Simulation summary

[DFT (PBEsol)] SrPbNiWO6 in F-43m (remark: doubtful): m_e* = 0.67 m0
[r2SCAN+rVV10] ordered Bi2S0.5Se0.5Te2 in C2/m, two-dimensional crystal, 1 layer: electron affinity χ = 4.43 eV